optB86b-vdW on r2SCAN geometries gives a substitutional niobium impurity at the silicon site (Nb_Si) in orthorhombic TiSi₂ (titanium disilicide) [Cmcm] (most favorable crystallographically distinct site, rich conditions limited only by the pure elements or spontaneous vacancies, no other intermetallics or compounds included) (remark: not checked against measurements) a solution energy of Nb under Ti-rich conditions, relative to bulk Nb of 0.18 eV and a solution energy of Nb under Si-rich conditions, relative to bulk Nb of 1.03 eV.

r2SCAN with a full core hole gives an O atom (neighbours In at 2.12 Å (which has 6 O), In at 2.16 Å (6 O), In at 2.17 Å (6 O), In at 2.26 Å (5 O)) in a-InGaZnO (In:Ga:Zn = 4:1:1) (defect-free, melt-quenched sample 5, broadened by 1 eV, energy scale aligned to the experimental peak of ZnO) (remark: not checked against measurements; a learned potential made the glass) a σ_peak (O K-edge absorption, 1st of 2 peaks) of 0.86 Mb and a σ_abs at O K-edge peak 2 of 2 of 1.04 Mb.

HSE gives substitutional P on the Si site with added H near the Si₄O₅N₂/Si(001) interface (3.5 Å deep in Si, measured from interface 1) (remark: one site in one model; its depth differs with its charge; not checked against measurements) a passivation energy E_pass vs. molecular H₂ (E_F = E_v + E_g/2 of Si, exothermic if negative) of 0.70 eV.

r²SCAN gives an O atom (bonded to 3 Ga; 4.00 Å from the defect) at an O vacancy (charge +2; the missing O was bonded to 3 Ga; nearest metals Ga at 1.7 Å, Ga at 2.1 Å, Ga at 2.8 Å, Ga at 3.1 Å and Ga at 3.6 Å) in amorphous-phase Ga₂O₃ (remark: not checked against measurements; a learned potential made the glass; includes a lasting rearrangement of the glass; without the cell's charged background, about 0.2 eV higher per unit of positive charge; with the core hole its sign may differ) an initial-state O 1s core-level shift (CLS) from the mean O binding energy in the defect-free film of 0.09 eV and an initial-state O 1s core-level shift (CLS) from the same atom's binding energy in the pristine structure of -0.04 eV.

r2SCAN ΔSCF on r2SCAN+rVV10 geometries predicts that an O atom (in C5H15N2O3Sn; bonded to 2 O) of the adsorbed product of the step O-SnMe(NMe2)2* + O3 → O-Sn(NMe2)2(OOOMe)* (earlier: SnMe(NMe2)3 binds at O-H and loses NMe2 as HNMe2) on α-cristobalite SiO2(101) with 4.9 single silanols per nm² (coverage 0.61 per nm²) (remark: its lab check passed, but had no case like this; the product may have lower forms; less sure, as electrons probably drifted into a level that the hole pulls down) has an O 1s binding energy (referenced to the vacuum level of the adsorbate-free surface, calibrated to one measured line) of 540.61 eV, an O 1s chemical shift referenced to the substrate's own O 1s line of 2.64 eV and a screening component of the substrate-referenced oxygen 1s binding-energy shift of -0.57 eV.

HSE predicts that a substitutional lanthanum impurity at the zirconium site (La_Zr) in zircon (ZrSiO₄) (Q = +1, S = 1, ~C1) (remark: the defect's images may have set the spin's place) has a total spin population on the La atoms of 0.01 electrons, a total spin population on the O atoms of 2.06 electrons, a total spin population on the Si atoms of -0.03 electrons and a total spin population on the Zr atoms of -0.04 electrons.

r2SCAN+rVV10 predicts that the reaction Si2Cl6 → SiCl3* + SiCl3* (dissociative adsorption; SiCl3 = trichlorosilyl) on unpassivated InP(110) surface (lateral cell area of 1.47 nm²) (remark: not checked against measurements) has an energy change on going from the separated reactants to the product of -1.69 eV.

r²SCAN gives an interstitial gold atom (Auᵢ) in rutile germanium(IV) oxide [P4₂/mnm] (remark: the spin is unsure; a lower state may be missing) a m_loc(Au), q = +2, PAW-sphere projection of 0.45 μB.